First-principles data

According to SevenNet-0 (machine-learned potential), MgPd2Zn (space group P4/mmm) (remark: doubtful: it relaxed to a cell whose proportions differ from the given one's by over 8%) has a bulk elastic modulus of 119 GPa.
At the optB88-vdW level, AgRhF4 (space group Cmmm) shows a calculated bandgap energy of 0.35 eV.